Calculated properties

Formula	Symmetry	Functional	Result	measured
Tl3PbCu2F9	C2/m	DFT-r2SCAN	nearest-neighbour Cu–F distance 1.85 Å; nearest-neighbour Pb–F distance 2.25 Å; nearest-neighbour Tl–F distance 2.53 Å	-
Na$_2$Al$_2$O$_7$B$_2$	Cc, No. 9	DFT-r2SCAN	energy above the convex hull 7 meV/atom; cohesive energy per atom 5.98 eV per atom; calculated density 2.59 g/cm³	Na2Al2O7B2 (trigonal, P-31c): density 2.532 g/cm³ (powder, calculated from X-ray cell, X-ray Rietveld refinement)
Ca8PtAu2	C2/m	DFT-r2SCAN	interband contribution to ε$_2$ at 0.5 eV 66; interband contribution to ε$_2$ at 0.75 eV 41; interband contribution to ε$_2$ at 1 eV 27; interband contribution to ε$_2$ at 1.25 eV 19; interband contribution to ε$_2$ at 1.5 eV 16; interband contribution to ε$_2$ at 2 eV 8.3	-
UFr$_3$F$_7$	Cm, No. 8	r2SCAN+U	energy above the convex hull 8 meV/atom; calculated density 6.24 g/cm³	-
CrGaSe$_3$	Pnma, No. 62	DFT-r2SCAN	electron effective mass 3.20 m₀	-
PdGeSb	P2$_1$/c, No. 14	DFT-r2SCAN	shear modulus 46.8 GPa; Young's modulus 122 GPa; lateral contraction ratio ν 0.30; calculated density 8.13 g/cm³; bulk modulus B 98.4 GPa; universal anisotropic index 1.7	-
In$_2$ScTmTe$_4$	P2/m, No. 10	r2SCAN+rVV10	small-sphere absorption in water over the 400–700 nm range 5.9 μm²/μm³; small-sphere absorption in water over the 700–1350 nm range 0.74 μm²/μm³	-
GaZnPtSr	R3m, No. 160	DFT-r2SCAN	luminous transmittance of a 10 nm thick film 52 %; bandwidth of hyperbolic dispersion 0.00 eV; average interband contribution to Im(ε) in the 800–2500 nm range 32	-
TiAgCsCl$_6$	P312, No. 149	r2SCAN with spin–orbit coupling	VB spin splitting 12 meV; linear-in-k valence-band spin-splitting parameter 0.05 eV Å; conduction band spin-splitting energy 0.00 meV	-
ZnFe$_2$Sc$_8$	Imm2, No. 44	DFT-r2SCAN	resistivity–mean free path product along the worst axis 66.1 ×10⁻¹⁶ Ω m²	-
Sr2Pd4AgGe3	P-4m2	DFT-r2SCAN	average Bader volume of Sr 18.3 Å³; average Bader volume of Pd 21.7 Å³; average Bader volume of Ag 19.9 Å³; average Bader volume of Ge 19.3 Å³	-
Y2Co3Al14	P63/mmc	DFT-r2SCAN	reflectance trough wavelength 400 nm; minimum reflectance of the dip 55 %	-
VTlF$_2$	R-3m, No. 166	r2SCAN+U+rVV10	principal component of the electric field gradient at the fluorine site -4.07 ×10²¹ V/m²; EFG asymmetry parameter η at the F site 0.07	-
Lu$_3$Li$_2$Ge$_3$	Cmcm, No. 63	DFT-r2SCAN	net magnetization 0.11 μB/atom	-
Li4CdGe2S7	Cc	DFT-r2SCAN	electron effective mass 0.75 m₀	-
CuPdSe4	P2/c	DFT-r2SCAN	interband contribution to ε$_2$ at 3 eV 13; interband contribution to ε$_2$ at 5 eV 4.8	-